HSE06+D3 run on trigonal KAlGe2O6 [P-31m, no. 162] finished: theoretical minimum direct energy gap = 6.68 eV, crystal density = 3.87 g/cm3, energy relative to competing phases = 55 meV per atom
r²SCAN+rVV10 run on trigonal ZrSnS4 [P-3m1, no. 164] finished: magnetization M = 0.00 μB per atom
r²SCAN+rVV10 run on Tl3AsO4 [P63] finished: crystal density = 7.93 g/cm3, energy relative to competing phases = -79 meV per atom, cohesive energy per atom = 3.89 eV atom⁻¹
r2SCAN meta-GGA run on tetragonal RbIn3Sn [I4mm, no. 107] finished: theoretical bandgap = 0.00 eV